Calculated properties

Σ19 (116)[1-10] STGB in fcc Rh by r2SCAN -> shortest Rh-Rh distance 2.49 Å